First-principles data

When cubic cobalt (Co) (Fm-3m) (tensile axis ∥ [111], all other σ_ij = 0) is calculated with PBEsol (remark: not checked against measurements; approximate; only a few wavevectors were tested), the critical true stress σ_c (phonon instability occurs first) is 29.8 GPa and the critical engineering tensile strain ε_c for the first lattice instability is 10.3 %.
When tetragonal niobium trialuminide (NbAl3) (I4/mmm) (D0₂₂, uniaxial deformation normal to (001) with the transverse lattice clamped) is calculated with r²SCAN (remark: not checked against measurements; approximate; only a few wavevectors were tested), the critical true stress σ_c (phonon instability occurs first) is 29.4 GPa and the critical engineering tensile strain ε_c for the first lattice instability is 16.6 %.